Computed values

According to GGA-PBEsol, trigonal InAl3Sb4 in #156 has a volume per atom of 30.4 Å³/atom.
According to r2SCAN+D3(BJ)-ATM, rhombohedral NaBi2TaO6 in #146 has a mean electronic dielectric constant ε∞ of 5.060, an isotropically averaged refractive index n(λ → ∞) of 2.249 and a birefringence (ne − no) of -0.106.